aqueous cleavage of the Si-H bond of Si(OSiH3)3-H (a cluster model of silicon's native oxide) by water (helped by NH3), explicit solvation by 3 further H2O, 1 mol dm⁻³ etchant, by an associative mechanism by ωB97M-V/SMD//B3LYP-D4 (remark: this method missed its lab check) → gas-phase electronic energy component of the Gibbs free energy of activation at 25 °C 6.3 kJ mol⁻¹, continuum solvation contribution to ΔG‡ at 25 °C 9.1 kJ mol⁻¹, zero-point component ΔE_ZPE of the Gibbs activation energy at 25 °C 2.0 kJ mol⁻¹, thermal enthalpy contribution to the Gibbs free energy of activation at 25 °C -4.7 kJ mol⁻¹, contribution of the entropy of activation to ΔG‡ at 25 °C (−TΔS‡) 69.6 kJ mol⁻¹
O vacancy occupied by a single H atom in amorphous In-Sn-Zn-O (In:Sn:Zn = 3:1:2), mean across sites by HISS (remark: a learned potential made the glass; not checked against measurements; some of its traps are shallow in r2SCAN, and may ionise in a larger cell) → transition level (-/+) below E_c -0.72 eV, energy separation E_C − E_T for the +1/-1 transition, each charge state having made any downhill hop -0.75 eV
alpha-Al2O3 (R-3c), C on Al's site, charge +2, spin 1/2, about C1 symmetry, nucleus: Al with 6 O at 1.83 to 1.97 Å, 1.86 Å from the atom with the most spin by PBEsol on HSE06 geometries (remark: the isotropic part lacks core polarization) → isotropic component of the aluminum-27 hyperfine interaction -19.4 MHz, axial part b of the aluminum-27 hyperfine interaction (A∥ = A_iso + 2b) 0.75 MHz
fluorine-assisted activation H₂* + F* → HF* + H* on Ir(111) precovered with 7.8 F per nm², surface cell area 1.03 nm² by optB88-vdW//rev-vdW-DF2 (remark: the same calculation in rev-vdW-DF2 missed its lab check on clean surfaces' barriers; it binds differently on the clean surface; the clean surface's value is doubtful) → change in apparent activation energy relative to the clean surface, both measured from the gas phase -0.31 eV